When bis(ethylcyclopentadienyl)ruthenium adsorbed on a full inhibitor layer of 3-hexyne (bound by hexyne + H* → C6H11*; 2.5 per nm²), less one molecule per cell, on amorphous HfO₂ surface bearing 6.7 OH groups per nm² (1.19 nm² surface unit cell) is calculated with transition-state theory on HSE06-D3(BJ)//r2SCAN+rVV10 (remark: not checked against measurements; crowded by its periodic images; one patch of a glass that a learned potential made; with estimated vibrations), the Arrhenius activation energy of molecular desorption (250 °C) is 1.02 eV, the log10 of the rate constant of molecular desorption in s⁻¹ (150 °C) is 6.1, the log10 of the rate constant of molecular desorption in s⁻¹ (250 °C) is 8.4 and the log10 of the rate constant of molecular desorption in s⁻¹ (350 °C) is 10.0.
When the reaction aniline → NHPh* + H* (by N-H scission) on bare Rh(111) (0.99 nm² cell) is calculated with optB88-vdW//r2SCAN+rVV10 (remark: r2SCAN+rVV10 missed its lab check on barriers; its electronic state is in doubt; r2SCAN+rVV10's magnetism here may be an artefact), the activation barrier (from the adsorbed state) is 1.11 eV and the transition-state energy (relative to the separated reactants) is -1.51 eV.
When CH₃C(CH₂)OH adspecies on the Si termination of CoSi₂(111) is calculated with rev-vdW-DF2 (remark: this method missed its lab check on binding energies), the harmonic free energy of adsorption at 10 Pa (200 °C) is 0.41 eV, the harmonic free energy of adsorption at 10 Pa (300 °C) is 0.66 eV and the harmonic free energy of adsorption at 10 Pa (400 °C) is 0.90 eV.
We ran r2SCAN with HSE06 band edges on the point defect Sn_Ta in B-Ta₂O₅ (remark: the host's gap is unsure; the carriers probably lie mostly on the host's atoms; this method missed its lab check) and found that its transition level above valence band (0/-1) is 0.93 eV and its transition level below conduction band (0/-1) is 3.81 eV.